Calculated properties

crystal, symmetry, case, method, remark, result
wurtzite GaN with Ca on 8.33% of the cation sites and Hf on 8.33% of the cation sites, -, "stress-free, one quasi-random Ga40Ca4Hf4N48 cell, single domain", r2SCAN+rVV10, this method missed its lab check, "d33 piezoelectric coefficient 5.6 pm/V; d31 piezoelectric coefficient -2.5 pm/V; d15 piezoelectric coefficient -4.1 pm/V; film piezoelectric modulus d33,f under substrate clamping, along c 3.76 pm/V"
"AlMe2(OiPr) adsorbed on Si0.5Ge0.5(100)-(2×1), with one H on each dimer atom", -, "molecular adsorption, coverage 0.82 nm⁻²", r2SCAN+rVV10, "one random arrangement of the alloy; at best metastable, as a reacted form is lower in r2SCAN+rVV10", surface preparation energy (distortion to the adsorption geometry) 0.02 eV; adsorbate deformation energy 0.06 eV; adsorbate-surface interaction energy E_int at the adsorbed geometry -0.67 eV; nonlocal correlation contribution to the adsorption energy (dispersion) -0.38 eV
"clean NiSi(010) (Pnma setting, b the shortest axis)", -, "C atom (in C2H3O; bonded to 3 H and C) of reacted acetic acid (split into C2H3O (on Ni and Si) and OH (on Si)), surface coverage 0.89 nm⁻²", RPBE ΔSCF on r2SCAN+rVV10 geometries, "its lab check passed, but had no case like this; the thin slab distorts; the surface is metastable, as it has a lower form; other products may be lower", binding energy E_b of the carbon 1s level with respect to the Fermi energy after calibration to one experimental line 284.31 eV
SiF2N(CH3)2(ads) on NiSi2(111) with Si termination, -, -, optB88-vdW//rev-vdW-DF2, the same calculation in rev-vdW-DF2 missed its lab check, "formation energy relative to CH4(g), NH3(g), SiH4(g), HF(g) and H2(g) -2.20 eV"
elementary step SiH3SiH2* + * → SiH3* + SiH2* on Si-terminated CoSi2(111), -, -, harmonic transition-state theory on RPBE//rev-vdW-DF2, no saddle was found on the path, "log₁₀(k_−1/s⁻¹), reverse step, per site with θ = 1 for each reacting adsorbate, T = 300 °C 8.7"
"SrTiO3 (perovskite, 4 f.u. cell, 1 Hf in place of Ti)", -, "stress-free, space group P1, pseudocubic axes a ≤ b ≤ c", GGA-PBEsol, not checked against measurements, unit cell parameter a 3.921 angstrom; unit cell parameter b 3.926 angstrom; lattice parameter c 3.979 angstrom; volume per formula unit 61.24 Å^3; mean bridging-anion bond angle between neighbouring octahedra 166.6 deg; largest absolute difference between a cell angle and 90° 0.1 deg
IrSi, Pnma, stoichiometric crystal, PBEsol + transition-state theory with r2SCAN vibrations, "the same calculation in r2SCAN missed its lab check on diffusion in compounds; the perfect crystal would probably distort at 0 K; the crystal distorts easily, so it may depend on the cell; may not be converged with the cell's size; a lower path may exist", "diffusion activation energy Q in the b direction at 300 °C for net transport of entire formula units (not tracer diffusion) 3.63 eV; log10 D_b of whole formula units (D_b in cm²/s, net transport along b, not tracer) at 100 °C -53.0; log10 D_b of whole formula units (D_b in cm²/s, net transport along b, not tracer) at 300 °C -35.9; log10 D_b of whole formula units (D_b in cm²/s, net transport along b, not tracer) at 400 °C -31.2"
pristine rhodium (111) substrate, -, "C atom (in CH3AlCl; bonded to 3 H and Al) of reacted AlMe2Cl (split into CH3AlCl (on Rh) and CH3 (on Rh)), surface coverage 1.01 nm⁻²", r2SCAN+rVV10, other products may be lower, d(C–H) 1.09 angstrom; d(C–Al) 1.95 angstrom; height above the topmost non-hydrogen atom of the adsorbate-free surface 3.8 angstrom
Y-substituted polar orthorhombic HfO2 with Y on 6.25% of cation sites and 1.56% of the O sites vacant to compensate it, -, "at zero stress, single quasirandom Hf30Y2O63 supercell without domain walls, tensor axes: 1 long axis, 3 along P (P = 0 in fluorite)", GGA-PBEsol, not checked against measurements, stress-form piezoelectric constant (e33) -1.26 C/m2; stress-form piezoelectric constant (e31) -1.31 C/m2; stress-form piezoelectric constant (e32) -1.33 C/m2; stress-form piezoelectric constant (e15) -0.19 C/m2; stress-form piezoelectric constant (e24) 0.65 C/m2
amorphous HfO2 with 6.7 OH/nm², -, "reaction MoO2Cl2 → MoO2Cl* + Cl* at a full inhibitor layer of trimethoxy(propyl)silane (bound by Si(nPr)(OMe)3 + H* → SiC5H13O2* + CH4O; 2.5 per nm²), 1.19 nm² supercell, gas pressure 10 Pa", transition-state theory on HSE06-D3(BJ)//r2SCAN+rVV10, "not checked against measurements; from a constrained structure, not a true saddle; one patch of a glass that a learned potential made; the top may be a constrained point on the way into the layer; with estimated vibrations", "activation energy for reaction out of the adsorbed state from the Arrhenius equation at 400 °C 0.22 eV; log10[k(400 °C)/s⁻¹] for the adsorbed precursor state reacting 10.5; log10 of the gross forward rate per site in s⁻¹ at 400 °C, not corrected for the reverse reaction 0.8"
InSb, F-43m, "slip by 1/2[1-10] on (111), in the glide set", PBEsol on r2SCAN geometries, not checked against measurements, "unstable stacking-fault energy, also relaxed sideways 887 mJ/m²"
Si(111):H (1 H per top Si), -, "etch step (*Si)GeH2F + HCl(g) → *SiH + GeH2ClF(g) (HCl breaking the last Ge-Si back bond), lateral cell size: 1.15 nm²", RPBE//r2SCAN+rVV10, not checked against measurements, "adsorption energy E_ads before reaction (negative = exothermic) -0.06 eV; E(separated products) − E(separated reactants) -0.48 eV; reaction energy ΔE_r (free reactants to adsorbed products, desorption excluded) -0.37 eV; desorption energy E_des of the volatile product -0.11 eV"
amorphous In-Ga-Zn-O (In:Ga:Zn = 2:1:2), -, "Ga atom (neighbours O at 1.91, 1.93, 2.03 and 2.04 Å; H at 1.75 Å; nearest metal In at 2.95 Å; 1.58 Å from the defect) at an O vacancy holding one H (charge 0; as H on metal; the missing O was bonded to 2 In and 1 Ga; nearest metals Ga at 1.6 Å, In at 1.8 Å, In at 3.2 Å, Ga at 3.2 Å and Zn at 3.5 Å)", r²SCAN, a learned potential made the glass; this form is never the stable one in HSE06, s contribution to the local spin moment in the PAW sphere -0.003 electrons; spin-up minus spin-down p occupancy of the atom's PAW sphere 0.008 electrons; atomic d spin population ρ_d within the PAW radius 0.013 electrons
O-site N dopant in amorphous InGaZnO (In/Ga/Zn = 1/1/2), -, "on a fourfold-coordinated O site with Zn (1.96, 1.97, 2.12 Å) and In (2.17 Å) neighbors in the pristine host", HISS, "a learned potential made the glass; not checked against measurements, and a related check on crystals missed; a single hole may be bound too weakly; one site in one model", effective correlation energy U_eff 1.35 eV
O-site N dopant in amorphous InGaZnO (In/Ga/Zn = 1/4/1), -, -, HSE06 (relaxed in HSE06), "a learned potential made the glass; not checked against measurements, and a related check on crystals missed", "site-to-site spread (1σ) in the reaction energy of filling V_O from ½N2 (empty q = 0, filled q = -1, E_F at the CBM) 0.55 eV; site-to-site spread (1σ) in the reaction energy of filling V_O from ½N2 (empty q = +2, filled q = -1, E_F at the CBM) 0.75 eV"
H at an interstitial site in amorphous In-Ga-Zn oxide (In:Ga:Zn = 3:1:2 at. ratio), -, sample-averaged value, r²SCAN, "a learned potential made the glass; the activation energy is too high, to judge by measurements", "long-range diffusion barrier relative to the most stable site, q = +1 1.28 eV"
reaction Ru(PhEt)* + O* → Ru(cyclo[C(CH2CH2)CHCHCHCHCH])* + OH* on Ru(10-15), -, PhEt: ethylbenzene, harmonic transition-state theory on rev-vdW-DF2, this method missed its lab check on barriers, "log10 of the forward reaction rate per site in s⁻¹ at unit coverages and 200 °C -5.8; log10 of the forward reaction rate per site in s⁻¹ at unit coverages and 300 °C -2.6; log10 of the forward reaction rate per site in s⁻¹ at unit coverages and 400 °C -0.4; log₁₀(k_−1/s⁻¹), reverse step, per site with θ = 1 for each reacting adsorbate, T = 300 °C -2.1"
"hydroxylated α-Al2O3(0001), with 15.3 bridging OH per nm²", -, "Al atom (bonded to F and 2 C, and to O of the surface) of intact adsorbed AlMe2F, coverage 0.73 per nm²", r2SCAN ΔSCF on r2SCAN+rVV10 geometries, "its lab check passed, but had no case like this; its calibration, in a metal, may not carry over", aluminum 2p3/2 ionisation energy referred to the adsorbate-free surface's vacuum level after calibration against a single measured line 77.70 eV
"Si(001)-(2×1):H with one P atom in the nearest like top-layer position not directly bonded to the reaction site, which is itself not part of the H coverage", -, "reaction Si2H6(g) → SiH3* + SiH3* (dissociative adsorption) at the two atoms of one dimer (bare Si and bare Si), P without H, 2.36 nm² supercell", RPBE//r2SCAN+rVV10, r2SCAN+rVV10 missed its lab check on barriers, "E_a from the adsorbed state 0.54 eV; TS energy vs. separated reactants 0.64 eV; E_a,rev 2.56 eV; energetic span δE, max(E_j − E_i) with state j after state i 0.64 eV"
freestanding (010)-oriented nonpolar Pbcn Hf0.5Zr0.5O2 thin film with a thickness of 6 cation layers, -, "orientation given in the axes of a 4.9 × 5.7 × 5.2 Å cell, Hf planes alternating with Zr planes, 1 H2O per surface, in-plane cell area 26 Å²", r2SCAN on r2SCAN+rVV10 geometries, the same calculation in r2SCAN+rVV10 missed its lab check; it may have no barrier to the lower form; only metastable, "specific surface energy (mean of both faces, relative to the crystal and free H2O at 0 K) 0.61 J m-2; ΔE_ads per H2O vs. the bare slab (exothermic if negative) -1.302 eV"
amorphous In-Ga-Zn oxide (In:Ga:Zn = 2:1:1), -, "O atom (bonded to 3 In; 3.03 Å from the defect) at an O vacancy holding one H (charge +1; as H on metal; the missing O was bonded to 3 In and 1 Ga; nearest metals In at 2.0 Å, Ga at 2.0 Å, In at 2.7 Å, In at 3.3 Å and Ga at 3.6 Å)", r²SCAN, "not checked against measurements; a learned potential made the glass; without the cell's charged background, about 0.2 eV higher per unit of positive charge; with the core hole its sign may differ", initial-state O 1s core-level binding energy shift relative to the O average in the defect-free film -0.27 eV; initial-state O 1s core-level binding energy shift relative to the same atom in the defect-free structure 0.25 eV
one Ru atom on substrate-free graphene with a complex of one C vacancy and 3 N substitutionals on its rim sites, -, "adsorbed state, relaxed", r2SCAN+rVV10, -, Bader charge of Ru 0.90 e; Hirshfeld magnetic moment of Ru 0.00 μ_B; total magnetization 0 μ_B; shortest Ru-N distance 1.91 angstrom
the Ni adatom on Al-terminated CsCl-type NiAl(100), -, "ideal cut, lowest-energy termination", GGA-PBEsol, the same calculation in r2SCAN missed its lab check on pure metals' adatoms; this ideal face wouldn't be stable in equilibrium, "migration barrier 0.92 eV; sum of formation and migration energies for diffusion, stoichiometric composition at 300 °C 1.28 eV"
the Σ3 (111)[1-10] symmetric tilt grain boundary in bcc Mo, -, "pulled along its normal at 0 K with the lateral lattice held, 30-site bicrystal 4.5 Å across at its narrowest with boundaries 14 Å apart, 450 eV cutoff, strain counted from the clean bicrystal's length", r²SCAN, -, "distance between the Mo-Mo neighbours that the load stretches most (at 0% strain) 2.86 Å; maximum void radius under 0% tensile strain, atomic radii not subtracted 2.1 angstrom"
H2O adsorbed on Si-terminated tetragonal MoSi2(112) precovered with 14.5 O per nm², -, 1.24 nm² cell, optB88-vdW//rev-vdW-DF2, the same calculation in rev-vdW-DF2 missed its lab check on clean surfaces; the surface itself rearranges; the layer has a lower arrangement that the search missed; may include a further rebuilding of the surface, "surface binding energy of the adsorbate, E_b (negative if bound) -1.32 eV; adsorption energy difference from the bare surface (positive if weaker) -0.90 eV"
gaseous SiF4(thf), -, name: tetrafluoro(tetrahydrofuran)silicon, ωB97M-V//ωB97X-D3(BJ), -, energy change of the cation on relaxation from the neutral geometry (cation consists of weakly bound fragments) -1.43 eV
the gas-phase ion-pair formation e⁻ + WClBr2 → WBr2⁺ + Cl⁻ + e⁻, -, -, ωB97M-V//ωB97X-D3(BJ), not checked against measurements, thermochemical threshold E_th(0 K) 8.79 eV
amorphous SiO2 with 4.1 OH per nm², -, "reaction O-H* + MoOF4 → O-MoOF3* + HF, 1.45 nm² cell, gas at 10 Pa", transition-state theory on HSE06-D3(BJ)//r2SCAN+rVV10, r2SCAN+rVV10 missed its lab check on sticking probabilities; one patch of a glass that a learned potential made; the slab has a lower form, "activation energy for reaction out of the adsorbed state from the Arrhenius equation at 250 °C 0.36 eV; log10[k(250 °C)/s⁻¹] for the adsorbed precursor state reacting 9.0; log10 k_r (reverse reaction, k_r in s⁻¹) at 250 °C 11.1; log10 of the reactive sticking probability at 250 °C -0.2"
the intrinsic stacking fault on (111) in a random diamond-cubic Si0.667Ge0.333 alloy, -, without segregation, HSE06 on r2SCAN geometries, the same calculation in r2SCAN missed its lab check, fault energy per unit area 54.3 mJ/m²
gas-phase dissociation BH2(NMe3) → BH2 + NMe3, -, -, CCSD(T)//ωB97X-D3(BJ), not checked against measurements, "bond strength (BDE, 0 K) 1.72 eV"
table salt, "Fm-3m, no. 225", (110) cleavage, r²SCAN, this method missed its lab check; leaves out plastic flow and lattice trapping, "lowest mode-I Griffith critical stress intensity K_G among all crack-front directions 0.169 MPa m^0.5; ideally brittle (Griffith) mode I toughness, maximised over crack front orientation 0.178 MPa m^0.5"
bare Cu(111), -, "surface Cu atom (bonded to 9 Cu, and to W of the adsorbate; level with the adsorbate-free surface's top heavy atom) beside reacted W(CO)6 (split into C5O5W (on Cu) and CO (on Cu)), coverage 1.14 per nm²", PBEsol ΔSCF on r2SCAN+rVV10 geometries, "its lab check passed, but had no case like this; other products may be lower", binding energy E_b of the copper 2p3/2 level with respect to the Fermi energy after calibration to one experimental line 932.67 eV; Cu 2p3/2 binding energy shift relative to the substrate peak -0.14 eV